DFT results

the first transition state in the aqueous oxidation of the Ge-Ge bond of Ge(OH)2F-GeH3 (a cluster model of germanium) by HO2⁻, 3 further explicit waters, etchant at 1 mol/L, multistep oxidation; at this point: Ge-O forms / ωB97M-V/SMD//B3LYP-D4 / Ge–Ge(leaving group) Wiberg bond index 0.90 / partial charge on the central Ge from IAO population analysis 1.38 e / leaving-germanium IAO charge 0.28 e / WBI of the forming Ge–O bond 0.06
first transition state in the aqueous oxidation of the Ge-Ge bond of GeH2(OH)-GeH3 (a cluster model of germanium) by peracetic acid with HF, 3 further explicit waters, etchant at 1 mol/L, its parts already together, multistep oxidation; at this point: Ge-O forms and 2 H transfers / ωB97M-V/SMD//B3LYP-D4 / Ge–Ge(leaving group) Wiberg bond index 0.97 / partial charge on the central Ge from IAO population analysis 0.63 e / leaving-germanium IAO charge 0.28 e / WBI of the forming Ge–O bond 0.30
the first transition state in the aqueous cleavage of the Ge-Ge bond of GeH(OH)2-GeH3 (a cluster model of germanium) by water (helped by H3PO4), 3 further explicit waters, etchant at 1 mol/L, direct path with no adduct; at this point: Ge-O forms, Ge-Ge breaks and H transfer / ωB97M-V/SMD//B3LYP-D4 / Ge–Ge(leaving group) Wiberg bond index 0.18 / partial charge on the central Ge from IAO population analysis 1.45 e / leaving-germanium IAO charge -0.37 e / WBI of the forming Ge–O bond 0.70
intermediate in the aqueous oxidation of the Ge-Ge bond of GeH-Ge at a corner of a ten-atom cage cut from germanium and capped with H, as on a (111) face (a cluster model of germanium) by HO2⁻, 3 further explicit waters, etchant at 1 mol/L, multistep oxidation; at this point: with the bond whole / ωB97M-V/SMD//B3LYP-D4 / Ge–Ge(leaving group) Wiberg bond index 0.72 / partial charge on the central Ge from IAO population analysis -0.05 e / leaving-germanium IAO charge 0.43 e
transition state in the aqueous cleavage of the Ge-Ge bond of Ge(GeH3)(OH)2-GeH3 (a cluster model of germanium) by water, 1 further explicit water, in pure water, direct path with no adduct; at this point: Ge-O forms, Ge-Ge breaks and H transfer / ωB97M-V/SMD//B3LYP-D4 / Ge–Ge(leaving group) Wiberg bond index 0.20 / partial charge on the central Ge from IAO population analysis 1.27 e / leaving-germanium IAO charge -0.36 e / WBI of the forming Ge–O bond 0.49